Within HISS+SOC, the tantalum(III) nitride (110) surface (I41md, no. 109) (9.2 Å thick) is found to have an electron affinity of 2.3 eV. Within r2SCAN+rVV10, the Ag2GaBS4 (100) surface (I-4, no. 82) (5.5 Å thick) is found to have an electron affinity of 3.8 eV. Within r2SCAN meta-GGA, the GeSiN2O (010) surface (Cc, no. 9) (11.3 Å thick) is found to have an electron affinity of 3.9 eV. The (001) surface of calcium lead telluride Ca4PbTe5 (I4/mmm, no. 139) (15.8 Å thick) was studied in DFT-LDA, where its electron affinity equals 3.6 eV. A neutral Br vacancy in a sheet of YFBr2 (36-atom cell) was studied in BEEF-vdW, where its electron affinity equals 3.8 eV. The (010) surface of barium vanadium tin fluoride BaVSn2F8 (P-1, no. 2) (16.5 Å thick) was studied in DFT (PBEsol), where its electron affinity equals 2.4 eV. Within HSE06+D3(BJ), an atomically thin sheet of Bi5SbSe3Te6 (Cm, no. 8) (N = 2 layers) (remark: doubtful) is found to have an electron affinity of 4.8 eV. Within r2SCAN meta-GGA, the (010) surface of magnesium cadmium zinc sulfide MgCdZnS3 (Imm2, no. 44) (7.9 Å thick) is found to have an electron affinity of 3.6 eV. Within r2SCAN meta-GGA, the (10-10) surface of Rb2AgRhCl6 (P-3m1) (12.0 Å film) is found to have an electron affinity of 3.5 eV. Within HISS, the In5P2As2Sb (010) surface (Cm, no. 8) (6.5 Å thick) is found to have an electron affinity of 4.3 eV. the GeSi5 (010) surface (P21/m, no. 11) (5.8 Å thick hydrogen-passivated film) was studied in HSE06 hybrid DFT, where its electron affinity equals 3.1 eV. Within DFT (PBEsol), the (010) surface of beryllium mercury telluride BeHg5Te6 (Cm, no. 8) (6.7 Å thick) is found to have an electron affinity of 4.0 eV. the Al4P3As (11-20) surface (P3m1, no. 156) (9.7 Å thick) was studied in MS-PBEl, where its electron affinity equals 3.7 eV. Within HISS, a sheet of CdI2-type SiS2 (P-3m1) (1 layer) is found to have an electron affinity of 4.7 eV. An atomically thin sheet of Hf3S3Se2Te was studied in SCAN+rVV10, where its electron affinity equals 4.9 eV. Within DFT-LDA, the (100) surface of lithium barium gallium phosphide LiBaGaP2 (C2/m, no. 12) (16.2 Å thick) is found to have an electron affinity of 3.1 eV. The (010) surface of Ca2SnSe4 (Pbam) (11.7 Å film) was studied in r2SCAN+SOC, where its electron affinity equals 4.4 eV. Within HSE06 hybrid DFT, the (001) surface of bismuth indium sulfide BiInS3 (Pnma, no. 62) (19.5 Å thick) is found to have an electron affinity of 4.0 eV. Within r2SCAN meta-GGA, an atomically thin sheet of CoAsO4 (C2/m, no. 12) (1-layer slab) is found to have an electron affinity of 5.8 eV. Within HSE06 hybrid DFT, the (11-20) surface of GaAl3N2P2 (P3m1) (8.7 Å film) is found to have an electron affinity of 3.7 eV. An atomically thin sheet of HfSTe (Pm, no. 6) (N = 2 layers) was studied in MVS, where its electron affinity equals 5.1 eV. Within DFT-LDA, the (110) surface of strontium calcium magnesium phosphide SrCaMgP2 (Cmc21, no. 36) (8.2 Å thick) is found to have an electron affinity of 2.4 eV. Within DFT (PBEsol), an atomically thin sheet of calcium diiodide (R-3m, no. 166) (N = 2 layers) is found to have an electron affinity of 3.0 eV. Within DFT (PBEsol), the (100) surface of In4GaP4As (I-4m2) (4.1 Å film) is found to have an electron affinity of 4.0 eV. The (010) surface of Cd3ZnS3Te (Cm) (4.1 Å film) was studied in DFT-LDA, where its electron affinity equals 3.6 eV. Within N12-SX, the Zn2SeTe (110) surface (I-42d, no. 122) (6.2 Å thick) is found to have an electron affinity of 3.1 eV. Within r2SCAN+D4, an atomically thin sheet of chlorothiodithiazyl chloride (remark: doubtful) is found to have an electron affinity of 4.6 eV. A (100)-cut slab of francium tin iodide Fr2SnI4 (roughly 12 angstroms thick, using the ordered phase's crystallographic axes, outermost iodine atoms replaced by chlorine) was studied in HISS, where its electron affinity equals 2.8 eV. Within PBEsol+D3, the (11-20) surface of rubidium sodium mercury bromide RbNaHg2Br6 (R-3, no. 148) (3.6 Å thick) (remark: doubtful: the cells may differ in a second way, such as a distortion that only some of them made, so their differences needn't come from the stated change) is found to have an electron affinity of 3.3 eV. Within r2SCAN meta-GGA, the (001) surface of uranium chromium oxide UCrO4 (P21/c, no. 14) (10.7 Å thick) (remark: doubtful) is found to have an electron affinity of 3.1 eV. Within TM, the (110) surface of thallium zirconium bromide Tl2ZrBr6 (C2/m, no. 12) (11.9 Å thick) (remark: doubtful: the cells may differ in a second way, such as a distortion that only some of them made, so their differences needn't come from the stated change) is found to have an electron affinity of 4.0 eV. The (010) surface of sodium lithium zinc selenide NaLiZnSe2 (C2/m, no. 12) (8.1 Å thick) was studied in HISS, where its electron affinity equals 2.6 eV.